DFT results

1. InGa₃O₆ (Cm, monoclinic): HSE06 mean nearest-neighbour (NN) distance of gallium for a coordination number of 4 1.897 Å